DFT results

β-Si₃N₄ (0001) surface without adsorbates, surface Si atom (bonded to H and 3 N; 0.2 Å below the adsorbate-free surface's top heavy atom; one of 2 alike) beside reacted SiH4 (split into SiH3 (on N and Si) and H (on Si)), at a coverage of 0.67/nm² | r2SCAN on r2SCAN+rVV10 geometries (remark: the surface is metastable, as it has a lower form; other products may be lower) | Bader charge on Si in the ground state 2.96 e | Bader charge on Si in the core-hole state, including the charge of the hole 2.70 e | highest minus lowest initial-state Si 2p3/2 core-level shift (CLS) among like atoms 0.09 eV
wurtzite GaN, chlorine at an interstitial site | DFT (r2SCAN) | distance between Cl and its nearest neighbor N in the +1 charge state 1.70 angstrom | distance between Cl and its nearest neighbor Ga in the -1 charge state 2.09 angstrom
amorphous In-Ga-Zn oxide (In:Ga:Zn = 10:1:1), In atom (neighbours O at 2.07, 2.09, 2.12, 2.18 and 2.22 Å; nearest metal Zn at 3.30 Å; 2.28 Å from the defect) at an O vacancy (charge +2; the missing O was bonded to 3 In and 1 Zn; nearest metals Zn at 2.1 Å, In at 2.2 Å, In at 2.3 Å, In at 2.3 Å and Ga at 3.4 Å) | LAK ΔSCF on r2SCAN geometries (remark: not checked against measurements; a learned potential made the glass; without the cell's charged background, about 0.2 eV higher per unit of positive charge) | In 3d chemical shift in binding energy, referenced to the average of all In sites in the defect-free film 0.25 eV
wz-ZnO with a cation-site Ca concentration of 8.33%, (0001) growth plane, -1% biaxial strain, disorder represented by a single quasi-random Zn₄₄Ca₄O₄₈ supercell | r2SCAN+rVV10 (remark: not checked against measurements) | a-axis length 3.238 angstrom | c lattice parameter 5.270 angstrom
unsupported (110) nanosheet comprising 8 cationic layers of m-ZrO₂ (P21/c), bare slab subjected to a biaxial strain of +1.5% | LDA on r2SCAN+rVV10 geometries (remark: not checked against measurements) | surface energy per unit area (mean of both faces, relative to the equally strained crystal) 1.5 J m-2 | ΔE vs. unstrained bulk m-phase (P21/c) 506.0 meV per cation | parent-crystal energy at the film's strain, referenced to the bulk monoclinic P21/c phase at zero strain 35.2 meV per cation | magnitude of the vacuum-level offset between the two faces 0.00 eV
yttrium-doped Hf₀.₅Zr₀.₅O₂, monoclinic P21/c polymorph, 6.25% cation-site substitution, 1.56% of O sites vacant as compensation, polar-phase (111) in-plane lattice, ε_∥ = +1%, this phase in its lowest-energy epitaxial orientation, single quasirandom Hf₁₅Zr₁₅Y₂O₆₃ supercell | HSE06 on r2SCAN+rVV10 geometries (remark: not checked against measurements; the monoclinic phase is strongly distorted) | energy referenced to the polar Pca21 film 27.3 meV per formula unit
α-quartz SiO₂ in #154, carbon–boron complex (C_Si–B_Si), charge 0, C1 symmetry, atom: the defect's B, with 3 O as neighbours | DFT (r2SCAN) | highest single-atom vibrational wavenumber with all other atoms frozen 1144 cm-1 | Einstein wavenumber along the intermediate principal axis (all other atoms fixed) 1106 cm-1 | Einstein wavenumber along the softest principal axis (all other atoms fixed) 576 cm-1
CHCNCH adsorbed on the Al/Ir-terminated IrAl(110) surface | r2SCAN+rVV10//rev-vdW-DF2 (remark: the same calculation in rev-vdW-DF2 missed its lab check) | E_form (ref. CH₄(g), NH₃(g), H₂(g)) 5.13 eV
clean Si(001)-2×1 whose outermost atomic layer is As, reaction N (adatom) + As (top layer) → N (top layer) + As (adatom) (an adatom's exchange into the top layer), 2.36 nm² surface cell | HSE06-D3(BJ)//r2SCAN+rVV10 (remark: not checked against measurements) | energy of reaction -1.05 eV
gaseous In(NMe2)3, name: tris(dimethylamido)indium | ωB97X-D3(BJ) | distance from central In to ligand N 2.009 angstrom | N–In–N interatomic angle 120 degrees
Hf(OEt)4 adsorbed on bare Mo(110), coverage 0.65 per nm², intact | r2SCAN+rVV10 | shortest Hf(adsorbate)-Mo(surface) bond length 2.79 angstrom | shortest O(adsorbate)-Mo(surface) bond length 2.11 angstrom | largest Δr(Hf–O) upon adsorption 0.214 angstrom | largest Δr(C–O) upon adsorption 0.034 angstrom
dipolar dissociation (DD) channel e⁻ + CF₂ → F⁻ + [CF]⁺ + e⁻ (gas phase) | B2GP-PLYP-D3(BJ)//ωB97X-D3(BJ) (remark: not checked against measurements) | thermodynamic energy threshold E_thr at 0 K 11.07 eV
conversion of adsorbed Al(CH₃)₃Br and adsorbed TiBr₃ into adsorbed Al(CH₃)₂Br and adsorbed Ti(CH₃)Br₃ on Al-terminated Al₃Ti(110) | rev-vdW-DF2 (remark: this method puts whole depositions too far uphill; the program warned about an electronic state; an adsorbate has partly split) | Δ_rE for separately adsorbed species -0.62 eV
Sr-doped tetragonal (P42/nmc) ZrO₂ with Sr on 3.12% of cation sites and compensating vacancies on 1.56% of O sites, zero stress, one Zr₃₁SrO₆₃ special quasirandom structure (SQS) | DFT-LDA (remark: the same calculation in r2SCAN+rVV10 missed its lab check) | ΔE relative to the polar Pca2_1 phase 1.7 meV per formula unit
gas-phase ligand-exchange reaction Pt(CH₂CHCH₂)₂ + Al(CH₃)₃ → Pt(CH₂CHCH₂)(CH₃) + Al(CH₂CHCH₂)(CH₃)₂ | ωB97X-D3(BJ) | Pt-C distance (new bond, first product) 2.04 angstrom | BO_Mayer(Pt–C) of the new bond in product 1 0.95 | Hirshfeld charge of Pt in the first product 0.24 e | length of the newly formed Al–C bond in the second product 2.00 angstrom | Mayer bond order of the new Al-C bond in the second product 1.48 | q(Al) (Hirshfeld, second product) 0.49 e
otherwise clean Si(001)-2×1, with its top layer of Ge, reaction AsH* → As* + H* (decomposition of an adsorbed fragment; the group's H moves to a surface Ge atom that is two bonds from its site) bridging the two atoms of one dimer (Ge and Ge), 2.36 nm² cell | r2SCAN+rVV10 | TS bond length of the new H-Ge bond 1.69 angstrom | TS bond length of the scissile As-H bond 2.26 angstrom | TS imaginary frequency (lower bound) 591 cm-1
bare TiN(100), bis(ethylcyclopentadienyl)ruthenium adsorbed on a full inhibitor layer of pyrrole (bound by pyrrole → C4H4N* + ½ H2; 3.9 per nm²), 1.78 nm² cell | rev-vdW-DF2//r2SCAN+rVV10 (remark: not checked against measurements; the inhibitors move aside, over an unknown barrier) | energy change on adsorption of the intact molecule (negative if bound) -0.41 eV
2H-phase MoSe₂ (P63/mmc) with 12.5% substitution of Re for Mo (dopant density 2.0×10²¹ cm⁻³), bulk layered structure, periodically repeated neutral impurities, r2SCAN+rVV10 lattice of the pure host, spin-orbit coupling not included | r2SCAN on r2SCAN+rVV10 geometries (remark: the same calculation in HSE06 missed its lab check; the sampled k-points may miss some valleys) | electron optical effective mass 0.664 m0 | unscreened plasma energy ħω_p 2.05 eV
intermediate in the gas-phase ligand-exchange reaction HfI₄ + Al(CH₃)₃ → Hf(CH₃)I₃ + Al(CH₃)₂I, singlet state, old and new bonds both present | ωB97X-D3(BJ) | Hf-I bond length (bond that breaks during the reaction) 2.91 angstrom | Hf-I Mayer bond order (bond broken by the reaction) 0.64 | Al-C bond length (bond that breaks during the reaction) 2.01 angstrom | Al-C Mayer bond order (bond broken by the reaction) 0.79 | Hf–C distance (bond formed in the reaction) 2.59 angstrom | MBO of the Hf–C bond that forms in the reaction 0.40
otherwise clean InP(001)-2×4 with mixed dimers, reaction C2H5* → H* + C2H4(g) (β-hydride elimination; the group's β H atom goes to a surface P atom that is bonded to its site) at the two atoms of one dimer (In-C2H5 and bare P), 2.77 nm² cell | rev-vdW-DF2//r2SCAN+rVV10 (remark: not checked against measurements) | reaction energy to the separated products 0.64 eV | reaction energy to the adsorbed products, before desorption 0.70 eV | desorption energy of the gas-phase product -0.06 eV
free-standing (110) slab of tetragonal (P42/nmc) HfO₂ with 4 cation layers, hkl in the 3.6 × 3.6 × 5.2 Å cell setting, 2 H₂O/26 Å² adsorbed on each face | r2SCAN+rVV10 (remark: this method missed its lab check) | surface energy per unit area (mean of both faces, relative to the crystal and free H2O at 0 K) -0.2 J m-2
cerium-doped HfO₂, orthorhombic, space group Pbcn (No. 60), 6.25% cation-site doping, polar-phase (111) in-plane lattice, ε_∥ = +1%, this phase in its lowest-energy epitaxial orientation, single quasirandom Hf₃₀Ce₂O₆₄ supercell | DFT (PBEsol) (remark: not checked against measurements) | energy referenced to the polar Pca21 film 60.0 meV per formula unit
w-AlN, oxygen–hafnium complex (O_N–Hf_Al), lowest-energy structure taken separately for each charge | hybrid DFT (HSE06) (remark: not checked against measurements) | algebraically smallest eigenvalue of P_ij, the elastic dipole tensor, in the 0 charge state (positive if the crystal expands) 8.7 eV | middle principal value of the elastic dipole tensor P_ij at q = 0 (positive = expands the crystal) 15.5 eV | largest principal value of the elastic dipole tensor in charge state 0 (positive for lattice expansion) 23.3 eV
amorphous InGaZnO₄ surface at a coverage of 6.9 OH per nm², N atom (bonded to 2 C and Ti; accepting an H bond from O; one of 3 alike) of intact adsorbed Ti(NMe2)4, at a coverage of 0.86/nm² | r2SCAN ΔSCF on r2SCAN+rVV10 geometries (remark: its lab check passed, but had no case like this; one small patch, and a learned potential made the glass; the surface is metastable, as it has a lower form) | N 1s binding energy (referenced to the vacuum level of the adsorbate-free surface, calibrated to one measured line) 402.48 eV
electron-impact cracking of SiF(OH)₂ gas to Si(OH)₂⁺ + F + 2e⁻ | CCSD(T)//ωB97X-D3(BJ) (remark: not checked against measurements) | thermodynamic energy threshold E_thr at 0 K 13.68 eV
a-Al₂O₃ with a surface OH coverage of 7.2 per nm², reaction Mo(CO)6 → Mo(CO)5* + CO at a full inhibitor layer of CF3COOH (bound by CF3COOH + OH* → C2O2F3* + H2O; 3.6 per nm²), less one molecule per cell,, 1.11 nm² supercell | rev-vdW-DF2//r2SCAN+rVV10 (remark: not checked against measurements; one patch of a glass that a learned potential made; the slab has a lower form) | apparent activation energy relative to the separated reactants 0.85 eV | activation energy from the adsorbed state 1.63 eV | adsorbed-product state energy with respect to the isolated reactants 0.59 eV | reaction energy between isolated reactants and isolated products 0.70 eV
gaseous ZrHCl⁻, doublet, anion of: chlorohydridozirconium | ωB97X-D3(BJ) | Hirshfeld charge on Zr -0.33 e | Hirshfeld charge on H -0.28 e | Hirshfeld charge on Cl -0.39 e | Hirshfeld spin population ρ_spin(Zr) 0.99 | Hirshfeld spin population ρ_spin(H) 0.00 | Hirshfeld spin population ρ_spin(Cl) 0.01
nitrogen incorporated in place of oxygen in an amorphous oxide of In, Ga and Zn in the atomic ratio 1:1:2, O site, originally CN = 4 with r(Zn–O) = 1.97, 2.07 Å and r(In–O) = 2.13, 2.29 Å | DFT (r2SCAN) (remark: a learned potential made the glass; not checked against measurements, and a related check on crystals missed; one site in one model) | ΔE for filling V_O with ½N₂ (q = 0 → -1, E_F = E_CBM, negative if favorable) 0.44 eV | ΔE for filling V_O with ½N₂ (q = +2 → -1, E_F = E_CBM, negative if favorable) 0.05 eV
Ga₂O₃ with an amorphous structure, Ga atom (bonded to 5 O; 3.00 Å from the defect) at interstitial H (charge -1; as a hydroxyl; nearest metals Ga at 2.5 Å, Ga at 2.5 Å, Ga at 2.8 Å, Ga at 3.0 Å and Ga at 3.0 Å) | DFT (r2SCAN) (remark: such values missed their lab check; a learned potential made the glass; metals trap two of the electrons, and in HSE06 such forms are almost never as stable as charge +1; includes a lasting rearrangement of the glass) | ⁷¹Ga QCC (C_Q) 12.8 MHz | EFG asymmetry parameter η 0.14
aqueous-phase B–O bond scission by HF₂⁻ in the borosilicate glass model cluster [B(OH)F₂-OSiH₃]⁻, dissociative mechanism, 3 additional explicit waters, etchant concentration 1 mol/L | DLPNO-CCSD(T)/CBS//B3LYP-D4 plus ωB97M-V/SMD solvation (remark: this method missed its lab check; in ωB97M-V/SMD it lies below a neighboring minimum, so is no barrier from that side; continuum solvation is poor at so high a charge) | Gibbs energy of the first transition state relative to the separated reactants (B-O breaks and H transfer, 25 °C) 88.9 kJ/mol
O dangling bond with a single Si back neighbor near the interface of an amorphous SiO₂ film on monolayer MoS₂, 0.5 Å from interface 1 on the amorphous SiO₂ side | HSE06+D3(BJ) (remark: one site in one model) | net spin moment, q = -1 0.00 μB | nearest-neighbor distance of the O atom, to Si, charge state -1 1.537 angstrom | Q(O) from IAO analysis, charge state -1 -1.05 e
Si(100) 2×1 with both atoms of every dimer bearing one Cl, etch step (*Si)GeCl3 + Cl(g) → *Si• + GeCl4(g) (Cl• breaking the last Ge-Si back bond, from the Ge side; once the site has reacted with 2 Cl2; Ge in place of the reacting Si atom), 1.18 nm² surface cell | transition-state theory on RPBE//r2SCAN+rVV10 (remark: r2SCAN+rVV10 missed its lab check on barriers; a lower path may exist; includes the strain of a crowded layer; semilocal DFT tends to lower or remove radicals' barriers) | log10 of the surface reaction rate constant in s⁻¹ at 25 °C, from the adsorbed state 4.4